Simulation summary

compound	space group	case	theory	remark	result	measured
Cu3Si	P63/mmc	(0001) surface, 10.2 Å film	HSEsol	-	work function φ 5.04 eV	-
Ag₃RbSe₂	C2/m	-	GGA-PBEsol	-	D(E) averaged from about 0.4 eV below to about 0.4 eV above EF 0.118 states/eV per atom	-
Cu4CdHgSi2O8	Pm	-	LDA+U	doubtful: it includes the strain energy of another functional's geometry	energy relative to the composition-weighted average of Cu₂HgSiO₄ and Cu₂CdSiO₄ in their Pmn21 forms 0.761 meV atom⁻¹	-
Cu₄Hf₃Si₂	P-62m	Cu-site Ag (12-fold site), 1 of 12 replaced	r²SCAN	-	substitution energy 0.70 eV	-
TlAsTe₂	R3m	(11-20) slab, t_film = 10.4 Å	r²SCAN	-	surface energy γ 0.19 J m⁻²	-
Bi₂ZnSrCa	Cmc2₁	-	GGA-PBEsol	-	formation energy -0.66 eV per atom	-
Y6PAs5	C2/m	neutral As vacancy (site 1 of 3), 36-atom cell	TM	-	D(E) averaged from about 0.4 eV below to about 0.4 eV above EF 0.208 states/eV per atom	-
Al₄Fe₅Si	P4/mmm	-	GGA-PBEsol	-	a 2.813 Å; c 14.17 Å	-
wurtzite GaN	P6₃mc	-	HISS	-	computed maximum bandgap in the neighbourhood of the Fermi energy 4.229 eV; computed E_LUMO − E_HOMO 4.229 eV	band gap = 3.4 eV (wurtzite, at Γ)
W6Ag	R-3	(10-11) surface, 7.8 Å film	r²SCAN+rVV10	-	D(E) averaged from about 0.2 eV below to about 0.2 eV above EF 0.821 states/eV per atom	-
LaCuIn3	I4mm	(100) surface, 9.0 Å film	WC	doubtful	D(E) averaged from about 0.2 eV below to about 0.2 eV above EF 0.647 states/eV per atom	-
ε-TaN	P-62m	Ta-site Zn (6-fold site), 1 of 18 replaced	HSE	-	D(E) averaged from about 0.4 eV below to about 0.4 eV above EF 0.131 states/eV per atom	-
CuCrS2	R3m	(11-20) surface, 5.2 Å film	GGA-PBEsol	-	surface energy γ 0.78 J m⁻²	-
Co₂Sc	P6₃/mmc	-	r²SCAN	-	D(E) averaged from about 0.4 eV below to about 0.4 eV above EF 0.892 states/eV per atom; near-EF spin polarization -47.53 %; maximum local spin moment 1.687 Bohr magnetons	-
NbCrCN	P4/mmm	N-site P, 1 of 8 replaced	r²SCAN	-	D(E) averaged from about 0.4 eV below to about 0.4 eV above EF 0.354 states/eV per atom; total spin moment ms of the cell 0.000 Bohr magnetons; maximum local spin moment 2.643 Bohr magnetons	-
Pt₃Fe₂	Fdd2	(010) slab, t_film = 9.7 Å	HSE	doubtful: the cells may differ in a second way, such as a distortion that only some of them made, so their differences needn't come from the stated change	work function φ 4.38 eV	-
Pd₂Co₁₂RhCu	Imm2	-	BEEF-vdW	doubtful: it includes the strain energy of another functional's geometry	formation energy 0.08 eV per atom	-
Sn₃Pd₂Ca₃	P-1	neutral Sn vacancy (3-fold site), simulation box of 32 atoms	r²SCAN	-	mean radial displacement of the defect's first coordination shell (positive outward) -0.095 Å; greatest distance moved by any host atom 0.324 Å	-
Li2In2SiS6	Cc	neutral S vacancy (site 6 of 6), 44-atom cell	HSE	doubtful: the result may have an error that comes from the set-up or the analysis	mean radial displacement of the defect's first coordination shell (positive outward) -0.262 Å	-
ordered Ga₀.₇₅Al₀.₂₅P₀.₅As₀.₅	Pm	neutral Ga vacancy (site 1 of 3), simulation box of 32 atoms	GGA-PBEsol	doubtful: the moment doesn't fit the electron count, so bands are partly filled on this k-mesh	total spin moment ms of the cell 1.856 Bohr magnetons; maximum local spin moment 0.211 Bohr magnetons	-
scheelite-type HfGeO₄	-	-	HSEsol	-	computed maximum bandgap in the neighbourhood of the Fermi energy 6.275 eV; computed E_LUMO − E_HOMO 6.275 eV	-
ZnTlCl₃	C2/m	neutral Cl vacancy (1-fold site), simulation box of 30 atoms	B3PW91	-	computed maximum bandgap in the neighbourhood of the Fermi energy 2.866 eV; computed E_LUMO − E_HOMO 1.728 eV; total spin moment ms of the cell 1 Bohr magnetons; maximum local spin moment 0.237 Bohr magnetons	-
A15 Nb3Al	Pm-3n	Mg substituting for Al, 1 in 16	vdW-DF3-opt1	-	D(E) averaged from about 0.4 eV below to about 0.4 eV above EF 1.246 states/eV per atom	-
ordered Sn₀.₂Si₀.₈C	Cm	C-site N (site 2 of 5), 1 of 15 replaced	SCAN	doubtful: it includes the strain energy of another functional's geometry	substitution energy -0.19 eV	-
TiSi₂C₃	P3m1	(11-20) slab, t_film = 6.3 Å	DFT-LDA	doubtful: it includes the strain energy of another functional's geometry	surface energy γ 2.56 J m⁻²	-
L21 GaMnCo₂	-	Mn-site Si, 1 of 8 replaced	GGA-PBEsol	-	D(E) averaged from about 0.4 eV below to about 0.4 eV above EF 0.653 states/eV per atom; near-EF spin polarization 57.39 %; total spin moment ms of the cell 29.59 Bohr magnetons; maximum local spin moment 2.739 Bohr magnetons	-
CdI2-type SiS₂	-	Si-site Pb, 1 of 9 replaced	DFT-LDA	doubtful: it includes the strain energy of another functional's geometry	substitution energy 3.06 eV	-
NiTiSc	Pnma	(001) slab, t_film = 14.7 Å	HISS	-	D(E) averaged from about 0.2 eV below to about 0.2 eV above EF 0.487 states/eV per atom	-
V₂MgO₆	C2/m	O-site As (2-fold site), 1 of 36 replaced	GGA-PBEsol	-	b 3.490 Å	-
Sc₄Ge₂Sb	I-42d	Sb-site Ga, 1 of 4 replaced	HSE	-	substitution energy 0.73 eV	-
Ca4Zn2N2BiSb	Pm	-	HSEsol	-	cell volume per atom 21.7 Å³ per atom	-
Ni₄CoY₂Ge₃	P-4m2	-	GGA-PBEsol	doubtful: it relaxed to a cell whose proportions differ from the given one's by over 8%	D(E) averaged from about 0.4 eV below to about 0.4 eV above EF 0.816 states/eV per atom; near-EF spin polarization -20.06 %; maximum local spin moment 1.590 Bohr magnetons	-